Computed values

| Formula | Symmetry | System | Functional | Remark | Result |
|---|---|---|---|---|---|
| bare AlN(10-10) | - | Hf atom (bonded to 4 N, and to 2 N of the surface) of intact adsorbed Hf(NEtMe)4, coverage 0.59 per nm² | r2SCAN+rVV10 | partly dissociated, with a bond stretched by over 18%; at best metastable, as a reacted form is lower | d_min(Hf–N) 2.05 Å; longest Hf-N bond distance 2.54 Å; distance from Hf to the nearest surface N atom 2.25 Å; longest Hf–N bond length to the surface 2.32 Å; perpendicular height above the outermost heavy atom of the adsorbate-free substrate 1.8 Å |
| anatase TiO2 | No. 141 | substitutional vanadium impurity at the Ti site, charge 0, spin 1/2, about Cs symmetry, nucleus: O with 2 Ti at 1.91 to 1.96 Å and 1 V at 2.00 Å, 2.0 Å from the atom with the most spin | r2SCAN on HSE06 geometries | in a test radical the isotropic part was over 25% off the all-electron value | ¹⁷O Fermi contact term 2.92 MHz; A_dip(¹⁷O) (A∥ = A_iso + 2A_dip) -0.83 MHz |
| α-quartz GeO2 | P3121 | Y on Ge's site, net spin 2 μB at charge +1 and 1 μB at charge 0 | r2SCAN | it has rearranged away from the named sites; the same atoms are lower as another defect; the spin is unsure; such energies were too low in their lab check | Eem for electron capture at q = +1 (vertical, if radiative) 2.61 eV; E_opt (vertical), hole photoionization to the valence band from charge +1 1.61 eV |
| hydrogenated amorphous silicon carbide (a-SiC:H, 42 at.% H, Si40C44H60 cell) | - | reaction Si-C + HCl → Si-Cl + H-C of one molecule with one Si-C bond, one typical bond, r(Si–C) = 1.95 Å, CN(attacked Si) = 1 H + 3 C, CN(leaving C) = 4 Si, θ at C = 108°, 109°, 110° relative to the bond | r2SCAN on r2SCAN+rVV10 geometries | barely checked against measurements; the glass is a bond-switching model; probably about 0.2 eV too low, to judge by coupled cluster on molecules; the highest of 2 saddles; a higher saddle may lie on the way | E(TS) − E(free molecule) − E(empty glass) 3.24 eV; reaction barrier measured from the molecule's most stable state beside the bond 2.25 eV |
| single Mn dopant replacing a host atom 5.2 Å under the Mo(111) surface | - | - | rev-vdW-DF2 | this method missed its lab check on pure metals | ΔE_subst with atomic Mn(g) as source and Mo(s) as sink -3.30 eV |
| Au(100) surface carrying 23.8 adsorbed fluorine atoms per nm², with no termination before adsorption | - | removal of one surface atom as AuF2(g), A = 1.34 nm² per surface cell | rev-vdW-DF2//r2SCAN+rVV10 | not checked against measurements; a rebuilt layer, which a real surface needn't reach; an upper bound | removal energy of the most easily removed site found, with surface species providing any ligands 2.06 eV |
| gaseous CF3CH2OH | - | name: 2,2,2-trifluoroethanol | binary-encounter-Bethe (BEB) theory on G0W0 levels//ωB97X-D3(BJ) | not checked against measurements | electron energy at the ionization cross section maximum 106 eV |
| SrTiO3 in the perovskite structure with 1 Na and 1 Ta substituting for Sr and Ti, respectively, per 8 f.u. | - | Cm (No. 8), one SQS, σij = 0 | r2SCAN+rVV10 | not checked against measurements | avg. bond distance for Sr 2.723 Å; length of the shortest bond to any strontium atom 2.565 Å; ECoN(Sr) 11.2; largest strontium shift from the ideal position 0.13 Å; avg. bond distance for Na 2.718 Å; length of the shortest bond to any sodium atom 2.457 Å |